Within HSE06, SrCaPrSbO6 (P-1) (remark: 4f levels left out) is found to have a calculated band gap of 5.32 eV.

tetragonal Li2Ga2SiTe2S4 (I-42d) was studied in HSE06, where its calculated least direct gap equals 3.41 eV and its calculated band gap with spin-orbit coupling equals 3.30 eV.

tetragonal YHf2Au7 (P4/nmm) was studied in r²SCAN, where its bulk modulus equals 147 GPa.

La3Ge2Si (Cmcm) was studied in HSE06, where its calculated band gap equals 0.00 eV.